Calculated properties

an O vacancy with added N near the interface of amorphous HfO2 on amorphous In3GaZn2O8 (0.1 Å into the amorphous HfO2 from interface 1) was studied in HSE06 (remark: one site in one model; a lower state of another sort isn't counted; a lower structure may be missing; includes a wider rearrangement of the stack; not checked against measurements), where its binding energy (positive if bound) relative to a free N atom (Fermi level at the VBM of amorphous In3GaZn2O8) equals 6.50 eV and its binding energy (positive if bound) relative to a free N atom (Fermi level at mid-gap of amorphous In3GaZn2O8) equals 3.11 eV.
an N-decorated O vacancy near the SiO2/Si(001) interface in model 3 (in the silicon, 0.3 Å away from interface 1) was studied in HSE06 (remark: one site in one model; includes a wider rearrangement of the stack; its depth differs with its charge; not checked against measurements), where its binding energy (positive if bound) relative to a free N atom (Fermi level at the VBM of Si) equals 6.27 eV.
a V_O–N pair near the orthorhombic Hf0.5Zr0.5O2(100)/amorphous Al2O3 heterointerface (depth in a-Al2O3 = 0.0 Å, relative to interface 1) was studied in HSE06 (remark: one site in one model; a lower structure may be missing; includes a wider rearrangement of the stack; its depth differs with its charge; not checked against measurements), where its binding energy (positive if bound) relative to a free N atom (Fermi level at the VBM of orthorhombic Hf0.5Zr0.5O2) equals 6.14 eV.
an O vacancy with added N near the interface of amorphous ZrO2 on amorphous Al2O3 (0.1 Å into the amorphous Al2O3 from interface 1) was studied in r²SCAN (remark: one site in one model; includes a wider rearrangement of the stack; a lower structure may be missing; not checked against measurements), where its binding energy (positive if bound) relative to a free N atom (charge +2 before and after) equals 1.99 eV and its binding energy (positive if bound) relative to a free N atom (Fermi level at mid-gap of amorphous ZrO2) equals 4.19 eV.
Within HSE06, V_O+N near the interface of the La-doped HfO2/SiO2 stack on Si(001) (interface 2, first SiO2/HfO2 contact, 0.2 Å inside a-HfO2) (remark: one site in one model; not checked against measurements) is found to have a binding energy (positive if bound) relative to a free N atom (charge +1 before and after) of 2.77 eV and a binding energy (positive if bound) relative to a free N atom (charge 0 before and after) of 5.07 eV.
a regular C-C bond plus N near the SiO2-on-4H-SiC interface, polar faces, model 4 (1.1 Å deep in 4H-SiC, interface 1, Si-face (0001) 4H-SiC/SiO2) was studied in HISS (remark: one site in one model; the defect moves or rebonds away from this site; not checked against measurements), where its binding energy (positive if bound) relative to a free N atom (charge +2 before and after) equals 4.71 eV, its binding energy (positive if bound) relative to a free N atom (charge -1 before and after) equals 5.04 eV and its binding energy (positive if bound) relative to a free N atom (Fermi level at the CBM of 4H-SiC) equals 4.04 eV.